Compound, Space group, Case, Functional, Computed band gap [eV], measured
rhombohedral In2Al2P3As, R3m, -, DD-RSH-CAM, 1.67, -
tetragonal Hg5S2Se3, I-4m2, -, HISS, 0.33, -
NiAs-type PtSn, P63/mmc, +0.75% biaxial strain in the (0001) plane, revTPSS, 0.00, "unstrained PtSn (B8_1, P63/mmc): band gap = 0 eV (a metal, no gap)"
hexagonal rubidium cesium scandium selenide (RbCsSc2Se4), P-6m2, using the RbCsSc2S4 cell parameters, MN12-SX, 2.13, -